First-principles data

At the HSE06 level, N on the C site complexed with Cl on the C site (N_C–Cl_C) in 4H-CSi [#186] (4H polytype, charge -1, spin 1/2, on the hexagonal site of C and the hexagonal site of C, about C1 symmetry, nucleus: C with 4 Si at 1.88 to 1.89 Å, 4.42 Å from the atom with the most spin) shows a principal ¹³C hyperfine value (smallest in size) of 22.1 MHz, a principal ¹³C hyperfine value (middle in size) of 22.2 MHz, a principal ¹³C hyperfine value (largest in size) of 26.5 MHz and a core-polarization part of the isotropic ¹³C hyperfine coupling of -0.98 MHz.
At the HSE06 level, substitutional Sn complexed with substitutional Be (Sn_C–Be_C) in C [#227] (charge +1, spin 1/2, about Cs symmetry, nucleus: C with 3 C at 1.52 to 1.56 Å, 1 Be at 1.70 Å and 1 Sn at 2.25 Å, 3.11 Å from the atom with the most spin, mean of 2 alike) shows a principal ¹³C hyperfine value (smallest in size) of 13.1 MHz, a principal ¹³C hyperfine value (middle in size) of 13.3 MHz, a principal ¹³C hyperfine value (largest in size) of 43.0 MHz and a core-polarization part of the isotropic ¹³C hyperfine coupling of -11.4 MHz.